Calculated properties

- Si on Hf's site near the interface of amorphous HfO2 on amorphous SiO2, 0.3 Å into the amorphous HfO2 from interface 2, at a site bonded to 7 O: DFT-r2SCAN (remark: one site in one model; one charge is only metastable; the glass itself may hold the carrier; not converged with the cell's size; the same calculation in HSE06 missed its lab check) (+1/0) charge transition level above the VBM of amorphous HfO2 -0.09 eV, (0/-1) charge transition level above the VBM of amorphous HfO2 4.45 eV
- interstitial O atom in the vicinity of the a-HfO2/a-Al2O3 interface, within the a-Al2O3 film, 1.9 Å away from interface no. 1, (1 Al, 2 Hf)-coordinated at net charge +2, (2 Al, 1 Hf)-coordinated at net charge -2: DFT-r2SCAN (remark: one site in one model; a metastable level in HSE06; the defect moves or rebonds away from this site; not converged with the cell's size; its depth differs with its charge; the same calculation in HSE06 missed its lab check) (-1/-2) charge transition level above the VBM of amorphous HfO2 1.21 eV